Within Meep, on r2SCAN, Bi₅Se₅S₂ (C2/m, no. 12) is found to have a contrast of the mask's dense lines of 94.2 % and a mask's difference in best focus between two pitches of 14.4 nm. Zr₃BeN (Cmcm, no. 63) was studied in r2SCAN, where its bulk modulus equals 140 GPa. Within r2SCAN, Zn₂SiTe₄ (I-42m, no. 121) is found to have a density of 5.20 g/cm³, an energy above competing phases of 17 meV/atom and a cohesive energy of 2.74 eV/atom. Rb₂Cu₂SnTe₄ (Fmm2, no. 42) was studied in r2SCAN, where its bulk modulus equals 24 GPa. the (0001) thallium indium sulfide-III surface was studied in r2SCAN+rVV10 (remark: may be polar), where its surface energy equals 0.78 J/m2. Within r2SCAN+rVV10, VNiAs (Pnma, no. 62) is found to have a formation energy of -0.52 eV/atom. Within r2SCAN, YZrSn (I4/mmm, no. 139) is found to have a density of 6.27 g/cm³, an energy above competing phases of 27 meV/atom, a cohesive energy of 5.04 eV/atom and a states at Fermi level of 0.57 per eV per atom. Within r2SCAN, the (1 1 1) Ca₂LaAgF₈ surface (P4/mmm, no. 123) is found to have an ionization energy of 6.03 eV. In experiments on CaSnO3 (Pnma), the static permittivity is 14 (ceramic). orthorhombic calcium tin oxide was studied in r2SCAN, where its static dielectric constant equals 16.2. the (1 0 0) Mn₃Co₄Sn surface (I4/mmm, no. 139) was studied in r2SCAN, where its work function equals 4.41 eV. Within r2SCAN+rVV10, HfMo2O8 (P-3m1) is found to have a net magnetic moment of 0.00 μB/atom. Within HSE06, HgCd₄S₅ (R3m, no. 160) is found to have a computed least direct gap of 1.51 eV. BeAl₂S₄ (I-42m, no. 121) was studied in HSE06, where its computed least direct gap equals 3.97 eV. CdIn₂Po₄ (I-4, no. 82) was studied in r2SCAN+rVV10, where its formation energy equals -0.30 eV/atom. Within perturbation theory (r2SCAN), ZrGeTe₄ (Cmc2₁, no. 36) (temperature: 600, bands: hse06, carriers: holes, doping: 19) is found to have an electronic permittivity, as AMSET was given it of 13.5. Within r2SCAN, HfGeS (P4/nmm, no. 129) is found to have a bulk modulus of 133 GPa. Within r2SCAN's bands fitted to HSE06's (with spin-orbit coupling), MgGe₂O₃ (Pnma, no. 62) is found to have a band gap of the bands used, in HSE06 with spin-orbit coupling of 2.28 eV. Within r2SCAN, quasi-harmonic to first order, CaAl₂Si₆O₁₆ (P1, no. 1) is found to have a mean linear thermal expansion at 300 K by r2SCAN of 0.46 10⁻⁶/K, a mean linear thermal expansion from 300 to 1000 K by r2SCAN of 1.8 10⁻⁶/K, a mean Grüneisen parameter at 300 K by r2SCAN of 0.04 and a thermal pressure coefficient at 300 K by r2SCAN of 0.08 MPa/K. Mg₃HgO₄ (Pm-3m, no. 221) was studied in r2SCAN+rVV10, where its bulk modulus equals 157 GPa. Ho₃O₂Se (P-3m1, no. 164) was studied in r2SCAN, where its density equals 10.12 g/cm³, its energy above competing phases equals 315 meV/atom and its states at Fermi level equals 0.34 per eV per atom. the (21-32) BaAu₅ surface (P6/mmm, no. 191) was studied in r2SCAN+rVV10, where its work function equals 3.93 eV. AgCdF₃ (Pnma, no. 62) was studied in r2SCAN+rVV10, where its volume equals 14.4 Å³/atom. Within Boltzmann equation in r2SCAN, Lu₂ZrO₅ (Cmcm, no. 63) is found to have a share of the lattice thermal conductivity that is tunnelling between modes at 300 K by the Boltzmann equation in r2SCAN of 2.38 %, a ratio of the best direction's lattice thermal conductivity to the worst's at 300 K by the Boltzmann equation in r2SCAN of 1.58, a lattice thermal conductivity in its worst direction at 300 K by the Boltzmann equation in r2SCAN of 8.70 W/(m K), a mean width of the phonons, as a share of their frequency, in r2SCAN at 300 K of 1.7 % and a mean lattice thermal conductivity at 300 K by the Boltzmann equation in r2SCAN of 11.74 W/(m K). Within r2SCAN, for the best-conducting or the mean polarisation, Hf₆Sn₂O (P4/mnc, no. 128) (remark: above a zero of ε1 at 0.40 eV that is too damped to count) is found to have an energy of the lowest plasmon for the best-conducting or the mean polarisation of 16.78 eV. Within r2SCAN, the (11-21) surface of YAu2Zn3 (P6/mmm) is found to have a surface energy of 1.24 J/m2. Within r2SCAN+rVV10, without spin-orbit coupling, over all directions, CdGe₂O₅ (P-1, no. 2) is found to have a mean electron effective mass of 0.27 m_e. Within r2SCAN+rVV10, the (1 0 1) Mg₄Te₃S surface (Pmm2, no. 25) is found to have a surface energy of 0.62 J/m2. MnPd₄ (I4/m, no. 87) was studied in r2SCAN, at 300 K with vibrations, where its volume at 300 K with vibrations by r2SCAN equals 15.09 Å³ per atom. Within r2SCAN, SrLaZnRuO6 (Pc) is found to have a depth of absorption at 30.4 nm by TDDFT of 15.6 nm, a depth of absorption at 58.4 nm by TDDFT of 7.8 nm, a reflectance at 30.4 nm by TDDFT of 1.88 % and a reflectance at 58.4 nm by TDDFT of 7.6 %. Within r2SCAN, BaP₂ (P2₁/c, no. 14) is found to have a bulk modulus of 38 GPa. The (151) surface of V5Cr (Cmmm) was studied in r2SCAN+rVV10, where its surface energy equals 3.05 J/m2. BaInAlTe₄ (P4/nbm, no. 125) was studied in r2SCAN, where its electronic permittivity by r2SCAN equals 6.64.